Calculated properties

The (010) surface of Y2Al [Pnma] (10.1 Å film) was studied in r2SCAN meta-GGA, where its density of states within about 0.2 eV of the Fermi level equals 0.997 states/eV per atom.
Within PET-OMAD-S (machine-learned potential), LaY3Au4Ge4 [C2/m] (remark: doubtful: the cell and its end members may not have kept one structure) is found to have an energy of mixing from LaAuGe and YAuGe in the P63/mmc structure of -1.584 meV/atom.
Within GGA-PBEsol, a PPdSc(001) slab [Pnma, #62] (slab thickness = 11.2 Å) is found to have a surface energy of 1.99 J/m2.
A scandium atom occupying a palladium lattice site (site 1 of 2) in D022 Pd3Ta [I4/mmm, #139] (substituted fraction x = 1/27) was studied in GGA-PBEsol, where its substitution energy equals 0.70 eV.
A neutral Ga vacancy (site 2 of 2) in Ba5Ga2Sb [Fmmm] (32-atom cell) was studied in r2SCAN meta-GGA, where its density of states within about 0.4 eV of the Fermi level equals 0.831 states/eV per atom.
Within r²SCAN+D3(BJ)-ATM, ordered Hg0.5Zn0.5C2N2S2 [P1, #1] (remark: doubtful: the cell isn't fully relaxed) is found to have a calculated widest gap near the Fermi level of 2.825 eV and a calculated gap between filled and empty levels of 2.825 eV.
Within r2SCAN meta-GGA, MgTaVO6 [Cm] is found to have a formation energy of -2.87 eV/atom.
Within TASK, a sulfur atom occupying a selenium lattice site in magnesium selenate [I-4, #82] (substituted fraction x = 1/8) is found to have a calculated widest gap near the Fermi level of 6.210 eV and a calculated gap between filled and empty levels of 6.210 eV.
a HfSc2Zn6(10-10) slab [P6/mmm, #191] (slab thickness = 12.9 Å) was studied in PET-OMAD-S (machine-learned potential), where its surface energy equals 1.56 J/m2.
ordered VPtS0.5Se3.5 [Pm, #6] was studied in rVV10, where its density of states within about 0.4 eV of the Fermi level equals 0.463 states/eV per atom, its spin polarisation near the Fermi level equals 48.04 % and its largest spin moment on one atom equals 1.012 μB.
Within PET-MAD-S 1.6 (machine-learned potential), an ordered Cd0.6Hg0.4Se0.4Te0.6(010) slab [Cm, #8] (slab thickness = 6.7 Å) is found to have a surface energy of 0.28 J/m2.
A (001)-oriented slab of calcium iridate (~10 Å thick, outermost O replaced by S) was studied in r2SCAN meta-GGA, where its calculated band gap equals 0.00 eV.
Within SOGGA, PdSrZn [Pnma, #62] is found to have a volume of 21.3 Å³/atom.
Within r2SCAN meta-GGA, CsF6HgSc [P312, #149] is found to have a calculated widest gap near the Fermi level of 4.040 eV and a calculated gap between filled and empty levels of 4.040 eV.
Pt2SnU [P6_3/mmc, #194] was studied in OFR2, where its density of states within about 0.2 eV of the Fermi level equals 1.320 states/eV per atom, its spin polarisation near the Fermi level equals 44.38 % and its largest spin moment on one atom equals 1.801 μB.
Within PET-MAD-S 1.6 (machine-learned potential), a neutral palladium vacancy in PdRh3Y4 [P4/mmm, #123] (32-atom supercell, referenced to the pure elements) is found to have a formation energy of 1.91 eV.
A neutral arsenic vacancy (site 4 of 4) in As2Ga3P [Pm, #6] (24-atom supercell) was studied in BLYP, where its calculated gap between filled and empty levels equals 0.000 eV.
The (11-20) surface of Y3Se2 [R-3m] (5.8 Å film) was studied in r2SCAN meta-GGA, where its mean distance to the nearest neighbour equals 2.804 Å, its distance between the film's outermost nuclei equals 4.279 Å and its shortest distance between two atoms equals 2.749 Å.
Within HSE06 hybrid DFT, Ru substituting for Fe in AgFeF4 [Cmcm] (1 in 6) (remark: not the ground state) is found to have a calculated gap between filled and empty levels of 1.815 eV, a net spin moment of the cell of 26 μB and a largest spin moment on one atom of 4.253 μB.
a Ca3In3Mg2(010) slab [Immm, #71] (slab thickness = 7.4 Å) was studied in HSE06 hybrid DFT (remark: doubtful), where its density of states within about 0.2 eV of the Fermi level equals 0.666 states/eV per atom.
Within r²SCAN+D3(BJ), ordered CaAl0.25Ga0.75AsO [Cm, #8] (remark: doubtful: it includes the strain energy of another functional's geometry) is found to have an energy of mixing from CaAlAsO and CaGaAsO in the P63mc structure of 0.835 meV/atom.
Within OFR2, an arsenic atom occupying a tantalum lattice site in M-type lutetium tantalate (substituted fraction x = 1/4) (remark: doubtful: it includes the strain energy of another functional's geometry) is found to have a substitution energy of 5.86 eV.
Within HSE06 hybrid DFT, a hafnium atom occupying a titanium lattice site in Al2CuPtTi2 [P-6m2, #187] (substituted fraction x = 1/16) (remark: doubtful: the cells may differ in a second way, such as a distortion that only some of them made, so their differences needn't come from the stated change) is found to have a density of states within about 0.4 eV of the Fermi level of 0.425 states/eV per atom.
A two-dimensional structure of BrCoTe [C2/m, #12] (2-layer) was studied in r²SCAN+rVV10, where its cleavage energy equals 0.31 J/m2.